wurtzite aluminum nitride, vacant nitrogen site paired with gallium substituting for aluminum, charge -1, atom: N with 3 Al at 1.86 to 1.87 Å and 1 Ga at 2.04 Å, 2.0 Å from the defect
functional: r²SCAN
remark: the vacancy's electrons may be shared out unevenly
ground-state Bader charge of N: -2.23 e
defect-induced change in the Bader charge on nitrogen: 0.18 e

β-Si3N4(0001) surface with 6.0 NH2 and 6.0 NH groups per nm², surface N atom (bonded to H and Si, and to Hf of the adsorbate; level with the adsorbate-free surface's top heavy atom) beside the adsorbed product of the step N-H* + N-Hf(NH2)3* → (N)2Hf(NH2)2* + NH3 (earlier: HfCl4 binds at N-H and loses Cl as HCl, then NH3 replaces the grafted group's Cl with NH2, releasing HCl (three times)), θ = 0.67 nm⁻²
functional: r2SCAN on r2SCAN+rVV10 geometries
remark: the product may have lower forms
ground-state Bader charge of N: -1.75 e
Bader charge on core-ionised N, counting the hole's positive charge: -1.45 e